PBEsol predicts that MgBeGe$_2$P$_4$ [I$\bar{4}$] (on the lattice of MgBeSi2P4) has a calculated bandgap of 0.98 eV.
HISS gives C$_{16}$H$_{24}$B$_2$P$_2$ [P$\bar{1}$] (at 1 GPa) a calculated bandgap of 5.26 eV.
MS-PBEl gives CoPdSi [P4/nmm] a calculated bandgap of 0.00 eV.
PBEsol gives gupeiite (triiron silicide) (-1.2% uniaxial strain along [001]) a calculated bandgap of 0.00 eV. Measurements on unstrained Fe3Si (Fm-3m) find a band gap of 0 eV (metallic, no gap).
GW (G0W0 from HSE06) predicts that KSbI$_4$ [C2/m] (+1.5% biaxial strain in the (100) plane, other dimensions held) has a calculated bandgap of 2.82 eV.
r2SCAN gives GaBi3Se2Te4 [Imm2] a calculated bandgap of 0.00 eV.
HSE06 predicts that VFeGaC [P$\bar{3}$m1] has a calculated bandgap of 0.00 eV.
LDA gives antimony(V) chloride [P2$_1$/c] a calculated bandgap of 1.18 eV.
PBEsol+DMFT predicts that In$_2$Ti$_2$O$_7$ [C2/m] (-2% biaxial strain in the (001) plane) has a calculated bandgap of 4.60 eV.
r2SCAN predicts that HFeOSe [Pm] (-3% biaxial strain in the (010) plane) has a calculated bandgap of 0.00 eV.
r2SCAN predicts that PbGe3Si14C2 [Pm] (+1% biaxial strain in the (100) plane) has a calculated bandgap of 0.00 eV.
evGW@r2SCAN gives RbBiCl6 [R-3m] a calculated bandgap of 3.90 eV.
HSE06 predicts that R-niobia (-1% biaxial strain in the (010) plane) has a calculated bandgap of 3.70 eV. In the lab, unstrained Nb2O5 (amorphous) shows a band gap of 3.4 eV.
HSE06 gives Ni$_2$Au$_2$In$_5$Bi [P3m1] (remark: doubtful: it relaxed to a cell whose proportions differ from the given one's by over 8%) a calculated bandgap of 0.00 eV.
SCAN predicts that Sc$_2$GeO$_4$ [R$\bar{3}$m] (at 4.5 GPa) has a calculated bandgap of 2.42 eV.
HSE06 gives ordered Hg$_{0.5}$Zn$_{0.5}$Se$_{0.5}$Te$_{0.5}$ [Cc] a calculated bandgap of 0.87 eV.